Computed values

Ge2NbTi (Cmmm) / r2SCAN / density of states within about 0.2 eV of the Fermi level 0.494 states/eV per atom / mean Fermi velocity 4.382 10⁵ m/s
Al2BN3 (P3m1) / B3LYP / calculated smallest direct gap 6.443 eV